## Cr3GaTiSe8 (R3m), neutral Ga interstitial, 26-atom cell
DFT (PBEsol) results
DOS near E_F (about ±0.4 eV): 0.323 states/eV per atom
spin polarization near the Fermi level: -29.27 %
net spin magnetization integrated over the cell: 17.08 μB
largest single-site spin moment (m_max): 2.709 μB

## tetragonal Pd₄AuIn₃ (P4/mmm), neutral In on the Pd site (In(Pd)) (site 2 of 2), 32 atoms per supercell
DFT (r2SCAN) results
DOS near E_F (about ±0.4 eV): 0.325 states/eV per atom

## tetragonal ScTiO (P4/nmm), substitutional W on the Ti site (W(Ti)), 1 out of 8
revTPSS results
DOS near E_F (about ±0.4 eV): 0.756 states/eV per atom

## Hf2STe3 (C2/m), neutral Hf vacancy (8-fold site), 36-atom cell
rVV10 results
DOS near E_F (about ±0.4 eV): 0.325 states/eV per atom

## trigonal Nb₆FeAs₂ (P31m), neutral Nb vacancy (V(Nb)) (12-fold site), 27 atoms per supercell
AM05 results
DOS near E_F (about ±0.4 eV): 0.705 states/eV per atom

## orthorhombic YCo₂Ga₂ (Cmme), substitutional Ti on the Y site (Ti(Y)), 1 out of 6
hybrid DFT (HSE06) results
DOS near E_F (about ±0.4 eV): 0.426 states/eV per atom

## tetragonal Co₃NiSi₈ (P4/mmm), substitutional Al on the Co site (Al(Co)) (site 1 of 2), 1 out of 12
DFT (PBEsol) results
DOS near E_F (about ±0.4 eV): 0.231 states/eV per atom

## orthorhombic Ta₂Ni₂GeSi (Pmc2₁), substitutional Ga on the Si site (Ga(Si)), 1 out of 4
optPBE-vdW results
DOS near E_F (about ±0.4 eV): 0.576 states/eV per atom

## La2Pt3Ga4Al (P-4m2)
hybrid DFT (HSE06) results
DOS near E_F (about ±0.4 eV): 0.476 states/eV per atom

## hexagonal Mg₃Pt₃Zn₂ (P6₃/mcm), substitutional Hg on the Zn site (Hg(Zn)), 1 out of 8
hybrid DFT (HSE06) results
DOS near E_F (about ±0.4 eV): 0.289 states/eV per atom

## D022 NbPd₃ (I4/mmm), substitutional Li on the Pd site (Li(Pd)) (site 2 of 2), 1 out of 27
DFT (r2SCAN) results
DOS near E_F (about ±0.4 eV): 0.488 states/eV per atom

## hexagonal ScAl₂P₃ (P6̄m2), neutral Al on the Sc site (Al(Sc)), 24 atoms per supercell
DFT (LDA) results
DOS near E_F (about ±0.4 eV): 0.283 states/eV per atom

## rhombohedral Zr₃O (R3̄c)
N12 results
DOS near E_F (about ±0.4 eV): 0.649 states/eV per atom

## monoclinic Sc₃Au₂Al₂Zn₂ (Cm)
optB86b-vdW results
DOS near E_F (about ±0.4 eV): 0.632 states/eV per atom

## BaAgAl2 (C2/m)
AM05 results
DOS near E_F (about ±0.4 eV): 0.697 states/eV per atom

## ZrNb3CN3 (P3m1), P substituting for N (site 1 of 3), 1 in 12
DFT (r2SCAN) results
DOS near E_F (about ±0.4 eV): 0.378 states/eV per atom

## La8Ge5Te (I-4), Sn substituting for Ge (site 1 of 2), 1 in 10
AM05 results
DOS near E_F (about ±0.4 eV): 0.735 states/eV per atom

## cubic PtCu₃ (Pm3̄m), substitutional As on the Cu site (As(Cu)), 1 out of 24
mTASK results
DOS near E_F (about ±0.4 eV): 0.297 states/eV per atom

## SrMg4Ga2 (Cmmm), neutral Sr vacancy, 42-atom cell
hybrid DFT (HSE06) results
DOS near E_F (about ±0.4 eV): 0.380 states/eV per atom

## La2Au4CuGa3 (P-4m2)
DFT (PBEsol) results
DOS near E_F (about ±0.4 eV): 0.575 states/eV per atom

## tetragonal MnFeCo₂Ni₄ (P4̄m2)
DFT (PBEsol) results
DOS near E_F (about ±0.4 eV): 1.098 states/eV per atom
spin polarization near the Fermi level: -4.84 %
largest single-site spin moment (m_max): 2.848 μB

## L12 MnPt₃ (Pm3̄m)
r2SCAN+rVV10 results
DOS near E_F (about ±0.4 eV): 0.683 states/eV per atom
largest single-site spin moment (m_max): 4.025 μB
observed: ordered moment 3.64 μB (Cu3Au type, for Mn)

## VCr3 (Cmcm), neutral C interstitial, 32-atom cell
hybrid DFT (HSE06) results
DOS near E_F (about ±0.4 eV): 0.433 states/eV per atom

## L12 TiPt₃ (Pm3̄m), substitutional Au on the Ti site (Au(Ti)), 1 out of 8
optB88-vdW results
remark: doubtful
DOS near E_F (about ±0.4 eV): 0.511 states/eV per atom

## monoclinic V₆C₅ (C2/m)
DFT (LDA) results
DOS near E_F (about ±0.4 eV): 0.478 states/eV per atom

## Ag4Cu3 (R-3m), neutral Cu vacancy (next to 12 Cu), 28-atom cell
DFT (LDA) results
DOS near E_F (about ±0.4 eV): 0.287 states/eV per atom

## trigonal NbPtS₄ (P3̄m1)
OFR2 results
DOS near E_F (about ±0.4 eV): 0.315 states/eV per atom

## orthorhombic Sr₂Cu₃ZnSn₄ (C222), substitutional In on the Sn site (In(Sn)) (site 1 of 3), 1 out of 12
vdW-DF3-opt1 results
DOS near E_F (about ±0.4 eV): 0.363 states/eV per atom

## trigonal VSn₂Pt₂Se₁₀ (P3̄m1)
rVV10 results
DOS near E_F (about ±0.4 eV): 0.361 states/eV per atom
spin polarization near the Fermi level: 47.61 %
largest single-site spin moment (m_max): 1.521 μB

## tetragonal CoPt₂ (I4/mmm)
DFT (r2SCAN) results
DOS near E_F (about ±0.4 eV): 0.757 states/eV per atom
spin polarization near the Fermi level: -47.84 %
largest single-site spin moment (m_max): 2.241 μB

## hexagonal Ti₆PtSn₂ (P6̄2m), substitutional Pb on the Sn site (Pb(Sn)), 1 out of 6
DFT (PBEsol) results
DOS near E_F (about ±0.4 eV): 1.067 states/eV per atom

## SrCu2O3 (Cmmm), C substituting for O (6-fold site), 8.33% C
hybrid DFT (HSE06) results
DOS near E_F (about ±0.4 eV): 0.242 states/eV per atom